HgCeSr₂S₅ (space group Cmc2₁, #36) by r2SCAN+rVV10 -> mean Bader charge (Sr) 1.56 e, mean Bader charge (Ce) 1.94 e, mean Bader charge (Hg) 0.48 e, mean Bader charge (S) -1.11 e
Sn₆As₅ (space group C2/m, #12) by r2SCAN+rVV10 -> mean Bader charge (Sn) 0.64 e, mean Bader charge (As) -0.77 e
AgFe3(CO3)4 (space group R32) by r2SCAN+U -> mean Bader charge (Ag) 0.77 e, mean Bader charge (Fe) 1.75 e, mean Bader charge (C) 2.39 e, mean Bader charge (O) -1.30 e
Rh₂RuNi₈ (space group C2/m, #12) by DFT-r2SCAN -> mean Bader charge (Ni) 0.08 e, mean Bader charge (Ru) 0.00 e, mean Bader charge (Rh) -0.31 e
melilite-type ZnBa₂Ge₂O₇ by DFT-r2SCAN -> mean Bader charge (Ba) 1.65 e, mean Bader charge (Zn) 1.33 e, mean Bader charge (Ge) 2.40 e, mean Bader charge (O) -1.35 e
C₁₀H₆Cd₂Cl₄CuN₄O₄ (space group C2/c, #15) by r2SCAN+rVV10 -> mean Bader charge (Cu) 1.20 e, mean Bader charge (Cd) 1.27 e, mean Bader charge (C) 0.80 e, mean Bader charge (O) -1.22 e, mean Bader charge (N) -1.30 e, mean Bader charge (H) 0.17 e
GaTi₁₀Sb₆ (space group P3̄1m, #162) by DFT-r2SCAN -> mean Bader charge (Ti) 1.08 e, mean Bader charge (Ga) -1.27 e, mean Bader charge (Sb) -1.58 e
C2H6N4S2 (space group C2/c) by r2SCAN+rVV10 -> mean Bader charge (C) 0.88 e, mean Bader charge (H) 0.48 e, mean Bader charge (N) -1.09 e, mean Bader charge (S) -0.13 e